orthorhombic TiTe5 (#63), scheme: MBD-FI, parts: layers by HSE06 without dispersion (on r2SCAN+rVV10's structures) => E_exf (HSE06, no dispersion) 0.0 meV/Å^2